Simulation summary

## C₁₄H₁₁N₃O₅ (space group #2)
r²SCAN+rVV10 shifted to the HSE06 gap results
refractive index at 589 nm (at 51° from a): 1.68
refractive index at 589 nm (at 33° from c): 1.95
refractive index at 589 nm (at 40° from a): 2.33

## PrTmS₃ (space group #11)
r²SCAN shifted to the HSE06 gap results
refractive index at 589 nm (at 24° from c): 2.76
refractive index at 589 nm (along b): 2.77
refractive index at 589 nm (at 13° from a): 2.79

## K₂TlI₃ (space group #71)
r²SCAN shifted to the HSE06 gap + spin-orbit coupling results
refractive index at 589 nm (along a): 2.03
refractive index at 589 nm (along b): 2.11
refractive index at 589 nm (along c): 2.03

## RbBiSiS₄ (space group #14)
r²SCAN+rVV10 shifted to the HSE06 gap results
refractive index at 589 nm (nearly perpendicular to the ab plane): 2.52
refractive index at 589 nm (along b): 2.68
refractive index at 589 nm (at 8° from a): 2.74

## SrAg₂SnSe₂S₂ (space group #5)
r²SCAN+rVV10 shifted to the HSE06 gap results
refractive index at 589 nm (nearly perpendicular to the bc plane): 2.67
refractive index at 589 nm (at 5° from c): 3.02
refractive index at 589 nm (along b): 3.06

## K₃Sr₂RuO₆ (space group #12)
r²SCAN shifted to the HSE06 gap results
refractive index at 589 nm (nearly perpendicular to the ab plane): 2.01
refractive index at 589 nm (at 6° from a): 2.07
refractive index at 589 nm (along b): 2.08

## C₁₄H₁₂ClIN₂O₃ (space group #2)
r²SCAN+rVV10 shifted to the HSE06 gap results
refractive index at 589 nm (at 43° from a): 1.57
refractive index at 589 nm (at 46° from c): 2.00
refractive index at 589 nm (at 34° from b): 2.03

## Ba₄GaIr₂O₁₀ (space group #36)
r²SCAN shifted to the HSE06 gap results
refractive index at 589 nm (along a): 1.56
refractive index at 589 nm (along b): 2.22
refractive index at 589 nm (along c): 1.98

## RaOs2F12 (space group P-1)
r²SCAN+rVV10 shifted to the HSE06 gap results
refractive index at 589 nm (at 48° from a): 1.68
refractive index at 589 nm (at 15° from b): 1.70
refractive index at 589 nm (at 37° from c): 1.71

## RbMgUTe₃ (space group #11)
r²SCAN+rVV10 shifted to the HSE06 gap results
refractive index at 589 nm (at 35° from a): 2.12
refractive index at 589 nm (along b): 2.14
refractive index at 589 nm (at 19° from c): 2.39

## ThOS (space group #129)
r²SCAN shifted to the HSE06 gap results
refractive index at 589 nm (across c): 2.68
refractive index at 589 nm (along c): 2.57

## C₃₀H₂₈N₂O₁₄Zn₃ (space group #2)
r²SCAN+rVV10 shifted to the HSE06 gap results
refractive index at 589 nm (at 50° from b): 1.65
refractive index at 589 nm (at 40° from b): 1.83
refractive index at 589 nm (at 39° from a): 1.85

## Na₂YPuS₄ (space group #10)
r²SCAN shifted to the HSE06 gap results
refractive index at 589 nm (nearly perpendicular to the ab plane): 2.20
refractive index at 589 nm (at 4° from a): 2.47
refractive index at 589 nm (along b): 2.52

## C₂₆H₃₄N₂O₄ (space group #1)
r²SCAN+rVV10 shifted to the HSE06 gap results
refractive index at 589 nm (at 31° from b): 1.58
refractive index at 589 nm (at 36° from c): 1.73
refractive index at 589 nm (at 24° from a): 1.78

## NaCrF₆ (space group #62)
r²SCAN+U shifted to the HSE06 gap results
refractive index at 589 nm (along a): 1.72
refractive index at 589 nm (along b): 1.68
refractive index at 589 nm (along c): 1.79

## C11H7N5 (space group Cc)
r²SCAN+rVV10 shifted to the HSE06 gap results
refractive index at 589 nm (nearly perpendicular to the ab plane): 1.53
refractive index at 589 nm (along b): 2.07
refractive index at 589 nm (at 3° from a): 2.30

## C₉H₁₉AlN₂ (space group #59)
r²SCAN+rVV10 shifted to the HSE06 gap results
refractive index at 589 nm (along a): 1.58
refractive index at 589 nm (along b): 1.90
refractive index at 589 nm (along c): 1.71

## C₇H₁₃Cl₂N₃OPt (space group #2)
r²SCAN+rVV10 shifted to the HSE06 gap results
refractive index at 589 nm (at 10° from a): 1.67
refractive index at 589 nm (at 36° from b): 1.86
refractive index at 589 nm (at 17° from c): 1.99

## NaEuP2O7 (space group P21/c)
r²SCAN shifted to the HSE06 gap results
refractive index at 589 nm (along b): 1.70
refractive index at 589 nm (at 49° from c): 1.70
refractive index at 589 nm (at 27° from a): 1.83

## CaNb₃O₆ (space group #71)
r²SCAN shifted to the HSE06 gap results
refractive index at 589 nm (along a): 2.44
refractive index at 589 nm (along b): 2.09
refractive index at 589 nm (along c): 2.77

## CaYAl3O7 (space group Cmm2)
r²SCAN shifted to the HSE06 gap results
refractive index at 589 nm (along a): 1.75
refractive index at 589 nm (along b): 1.72
refractive index at 589 nm (along c): 1.72

## Fr₂RbBr₃ (space group #164)
r²SCAN+rVV10 shifted to the HSE06 gap results
refractive index at 589 nm (across c): 1.66
refractive index at 589 nm (along c): 1.67

## Co6OF11 (space group Amm2)
r²SCAN+U shifted to the HSE06 gap results
refractive index at 589 nm (along a): 1.67
refractive index at 589 nm (along b): 1.59
refractive index at 589 nm (along c): 1.95

## Cs5LiAs2 (space group P63/mmc)
r²SCAN+rVV10 shifted to the HSE06 gap results
refractive index at 589 nm (across c): 2.37
refractive index at 589 nm (along c): 3.00